Formula, Space group, Case, Functional, Remark, Result
gaseous Ge(hmds)(OH), -, name: (bis(trimethylsilyl)amido)(hydroxo)germanium, ωB97M-V//ωB97X-D3(BJ), -, N 2p share of the orbital emptied by vertical ionization 31 %; Ge 4p share of the orbital emptied by vertical ionization 19 %; Ge 4s share of the orbital emptied by vertical ionization 17 %; C 2p share of the orbital emptied by vertical ionization 12 %; O 2p share of the orbital emptied by vertical ionization 12 %; root-mean-square radius of the orbital emptied by vertical ionization 2.2 Å
Ti5Si3, "P6_3/mcm, No. 193", "Cl on Si's site near Si on Ti's site, substituting one 4d Ti atom", RPBE + defect scattering theory, "not checked against measurements; only the initial slope, as a whole at.% may add far less; probably only metastable against splitting into two defects", residual resistivity in the dilute limit (averaged over directions) 96.2 μΩ cm per at.%
SiH2I2* → SiHI2* + H* over Si-terminated TaSi2(10-12) in the presence of 7.9 CH3 per nm², -, slab cell with a surface area of 1.53 nm², harmonic transition-state theory on r2SCAN+rVV10//rev-vdW-DF2, the same calculation in rev-vdW-DF2 missed its lab check on clean surfaces' barriers; the surface itself rearranges; an adsorbed state may be short-lived; it may split as it lands; the layer has a lower arrangement that the search missed; the saddle is mainly another motion than the bond's breaking, log10 of the forward rate constant in s⁻¹ (200 °C) 6.9; log10 of the forward rate constant in s⁻¹ (300 °C) 7.9; log10 of the forward rate constant in s⁻¹ (400 °C) 8.6
clean TiN(100) surface after addition of 11.2 Cl/nm², -, "recoil ejection of TiCl from the surface, kick along the outward surface normal applied to TiCl as a unit, 1 Ti-N and 4 Ti-Cl surface bonds, Ti 2.28 Å beneath the topmost atom, 0.71 nm² supercell, T = 0 K", DFT (r2SCAN), not checked against measurements, frozen-atom removal energy (to take neutral TiCl far away with every atom frozen) 8.30 eV